First-principles data

Within r²SCAN, the (110) surface of perovskite-type LaRh₃B (terminated by LaRhB over 2 Rh) is found to have a work function of 2.82 eV.
The (010) surface of monoclinic Ba₃SrIr₂O₉ (C2/c, #15) (terminated by Ba (out of BaO) over 2 Sr, O (out of BaO) and 4 O) was studied in r²SCAN, where its work function equals 1.12 eV.
The (103) surface of tetragonal Y₂FeCoSi₂ (P4̄m2, #115) (terminated by Si over Y (out of YFe), Co and Si) was studied in r²SCAN, where its work function equals 3.25 eV.
The (116) surface of tetragonal La₂NiGa₁₀ (I4/mmm, #139) (terminated by Ga over 3 Ga) was studied in r²SCAN, where its work function equals 4.13 eV.
Within r²SCAN, the (201) surface of monoclinic Sc₆Zr₂O (C2/m, #12) (terminated by Zr over Sc₂O) is found to have a work function of 3.50 eV.
Within r²SCAN, the (0001) surface of hexagonal Mg₁₅Si (P6̄m2, #187) (terminated by 4 Mg over Mg) is found to have a work function of 3.80 eV.
The (111) surface of Heusler Co2TiAl (Fm-3m) (ending in Co over Al) was studied in r²SCAN, where its work function equals 3.81 eV.
The (0001) surface of Ta₂GaC MAX phase (terminated by Ga over Ta) was studied in r²SCAN, where its work function equals 4.45 eV.
Within r²SCAN, the (101̄2) surface of trigonal EuMn₂As₂ (P3̄m1, #164) (terminated by Eu over Mn) is found to have a work function of 2.64 eV.
The (110) surface of thiospinel CoRh2S4 (Fd-3m) (ending in S over Rh) was studied in r²SCAN, where its work function equals 5.11 eV.
Within r²SCAN, the (001) surface of orthorhombic Sr₂PdAuIn₄ (Amm2, #38) (terminated by Sr over 2 In and Au) is found to have a work function of 2.69 eV.
The (101̄0) surface of hexagonal LuAuSi (P6̄m2, #187) (terminated by Au over Si) was studied in r²SCAN, where its work function equals 4.04 eV.
The (311) surface of cubic Fe₃O₄ (terminated by 4 O over Fe) was studied in r²SCAN, where its work function equals 5.28 eV. When Fe3O4 (magnetite, Fd-3m) is measured, the work function is 5.2 eV (approximate value).
The (111) surface of antiperovskite Sr₃SnO (terminated by O over Sr₃Sn) was studied in r2SCAN+rVV10, where its work function equals 3.70 eV.
Within r2SCAN+rVV10, the (131) surface of monoclinic La₅YP₆ (C2/m, #12) (terminated by La₅YP₆ over La₅YP₆) is found to have a work function of 3.84 eV.
Within r²SCAN, the (101̄1) surface of AlTi₃N₂ MAX phase (terminated by Al (out of AlTiN) over Ti, TiN (out of AlTiN), Ti, N, AlN (out of AlTiN) and Ti) is found to have a work function of 3.74 eV.
The (201) surface of orthorhombic Ag₃VSe₂S₂ (Cmm2, #35) (terminated by Se over Se and 3 Ag) was studied in r2SCAN+rVV10, where its work function equals 5.52 eV.
The (101) surface of tetragonal Mo₄CrSi₃ (I4/mcm, #140) (terminated by Mo over Si) was studied in r²SCAN, where its work function equals 4.43 eV.
Within r²SCAN, the (010) surface of monoclinic Y₂B₅ (P2₁/c, #14) (terminated by 2 Y over B) is found to have a work function of 2.75 eV.
The (001) surface of monoclinic Pd₇Se₂ (P2₁/c, #14) (terminated by half a plane of Pd over Pd and Se) was studied in r²SCAN, where its work function equals 5.02 eV.
Within r²SCAN, the (001) surface of Sc4MgPd5 (P4/mmm) (ending in Pd over Sc) is found to have a work function of 4.48 eV.
Within r²SCAN, the (110) surface of tetragonal La₂Ni₂In (P4/mbm, #127) (terminated by half a plane of La over 2 In) is found to have a work function of 3.43 eV.
Within r²SCAN, the (001) surface of orthorhombic CaPdAl (Pbcm, #57) (terminated by CaPd over Al) is found to have a work function of 2.96 eV.
The (111) surface of orthorhombic CaV₃Sb₄ (Fmmm, #69) (terminated by VSb over Sb) was studied in r²SCAN, where its work function equals 4.01 eV.